Computed values

Al5GaN6 (P31m), (10-10) surface, slab thickness = 9.4 Å | DFT (r2SCAN) | IP 6.00 eV